Simulation summary

formula	space group	functional	calculated energy band gap [eV]	experiment
O6PaRa2Tl	R-3	HSE	4.0	-
cubic arsenic trioxide	-	r2SCAN+D4	4.6	band gap 4.0 eV (senarmontite type)